DFT results

Within DFT (PBEsol), orthorhombic Bi1 Co1 Cu1 In1 in Pmn2$_1$ is found to have a Θ$_D$ (elastic) of 252.1 K.
In experiments on undoped ZnSnAs2 (chalcopyrite, I-42d), the band gap is 0.73 eV (300 K). Within HISS, Na substituting for Zn in chalcopyrite ZnSnAs2 in I-42d (1 in 8) is found to have a calculated largest gap near E$_F$ of 0.650 eV, a calculated energy gap between occupied and unoccupied states of 0.000 eV and a highest spin magnetic moment among all atomic sites of 0.121 μ_B.